DFT results

## Ti3Si4 (#139)
DFT (PBEsol) results
density of states within about 0.2 eV of the Fermi energy: 0.934 states/eV per atom

## MnHgSeTe (P3m1)
r2SCAN+SOC results
remark: not the ground state
density of states within about 0.2 eV of the Fermi energy: 0.023 states/eV per atom
max. atomic spin moment m_s: 4.466 μ_B
maximum absolute m_orb over all atomic sites: 0.016 μ_B

## TiPtPdZn (#119), in the unit cell of ScPtPdZn
r2SCAN meta-GGA results
density of states within about 0.2 eV of the Fermi energy: 0.529 states/eV per atom
average electron speed at the Fermi level: 2.462 10⁵ m/s
Drude plasma energy ħω_p averaged over directions: 2.364 eV
free-carrier plasma energy in the ab plane: 2.463 eV
⟨ρλ⟩ (orientational average): 28.34 10⁻¹⁶ Ω m²
bulk resistivity × MFP, basal plane: 27.34 10⁻¹⁶ Ω m²

## TiReSi (#189)
BEEF-vdW results
density of states within about 0.2 eV of the Fermi energy: 0.270 states/eV per atom

## WRu4Al3 (#139)
WC results
density of states within about 0.2 eV of the Fermi energy: 0.346 states/eV per atom

## SrAgAuGe2 (I-4m2)
r2SCAN+SOC results
density of states within about 0.2 eV of the Fermi energy: 0.298 states/eV per atom

## TiV2Au (#216)
r2SCAN meta-GGA results
density of states within about 0.2 eV of the Fermi energy: 1.208 states/eV per atom
average electron speed at the Fermi level: 2.192 10⁵ m/s
Drude plasma energy ħω_p averaged over directions: 3.636 eV
⟨ρλ⟩ (orientational average): 9.229 10⁻¹⁶ Ω m²

## chromium diboride (#166)
DFT-LDA results
density of states within about 0.2 eV of the Fermi energy: 0.418 states/eV per atom

## Y3N2 (#166)
vdW-DF3-opt1 results
density of states within about 0.2 eV of the Fermi energy: 0.648 states/eV per atom

## CaFe2Si2 (#139)
HSE12 results
density of states within about 0.2 eV of the Fermi energy: 0.305 states/eV per atom
spin polarisation of the electronic states near the Fermi level: -22.62 %
max. atomic spin moment m_s: 3.199 μ_B

## GaAg3 (P-6m2), on the lattice of AuAg3
DFT (PBEsol) results
density of states within about 0.2 eV of the Fermi energy: 0.228 states/eV per atom
Drude plasma energy ħω_p averaged over directions: 7.555 eV
free-carrier plasma energy in the ab plane: 7.405 eV
intraband plasma frequency ω_p (E ∥ c): 7.848 eV
⟨ρλ⟩ (orientational average): 10.84 10⁻¹⁶ Ω m²
bulk resistivity × MFP, basal plane: 10.51 10⁻¹⁶ Ω m²

## CaRu2Ga3 (P6/mmm)
DFT-LDA results
density of states within about 0.2 eV of the Fermi energy: 0.891 states/eV per atom

## Ni3N (P6322), +2.4% biaxial strain in the (10-10) plane
BEEF-vdW results
density of states within about 0.2 eV of the Fermi energy: 0.672 states/eV per atom
strain energy: 8.912 meV/atom
mean biaxial stress (tension positive): 5.706 GPa

## Ta2Se5 (#65)
r2SCAN meta-GGA results
density of states within about 0.2 eV of the Fermi energy: 0.567 states/eV per atom

## niobium monoxide (#221), ε_biax = +1% in the (110) plane
HSE06 hybrid DFT results
density of states within about 0.2 eV of the Fermi energy: 0.233 states/eV per atom
strain energy: 4.000 meV/atom
mean biaxial stress (tension positive): 5.217 GPa

## Au2Sn (P4/nmm)
vdW-DF-cx results
density of states within about 0.2 eV of the Fermi energy: 0.321 states/eV per atom

## ScPdNiIn (#216)
optPBE-vdW results
density of states within about 0.2 eV of the Fermi energy: 0.583 states/eV per atom
average electron speed at the Fermi level: 5.398 10⁵ m/s
G_H: 39.48 GPa
aggregate Young's modulus Y (VRH): 106.4 GPa
second-order elastic constant C11: 145.2 GPa
second-order elastic constant C12: 101.5 GPa

## Hg2Sn2As3Sb (#5)
DFT (PBEsol) results
density of states within about 0.2 eV of the Fermi energy: 0.057 states/eV per atom

## Ga4AlN2As3 (R3m), on the lattice of Ga4AlN2P3
AM05 results
density of states within about 0.2 eV of the Fermi energy: 0.097 states/eV per atom

## PtAu3 (#25)
HSE06 hybrid DFT results
density of states within about 0.2 eV of the Fermi energy: 0.302 states/eV per atom
average electron speed at the Fermi level: 9.712 10⁵ m/s

## Sc3PtGa5 (#189)
DFT-LDA results
density of states within about 0.2 eV of the Fermi energy: 0.253 states/eV per atom

## A15 Mo3Sn, +1.6% equibiaxial strain in (110), other strain components zero
DFT (PBEsol) results
density of states within about 0.2 eV of the Fermi energy: 0.617 states/eV per atom
strain energy: 13.42 meV/atom
mean biaxial stress (tension positive): 7.953 GPa

## bismuth oxytelluride (#139)
DFT-LDA results
density of states within about 0.2 eV of the Fermi energy: 0.057 states/eV per atom

## Ba2RhPd (#160)
SCAN+rVV10 results
density of states within about 0.2 eV of the Fermi energy: 0.526 states/eV per atom
average electron speed at the Fermi level: 3.169 10⁵ m/s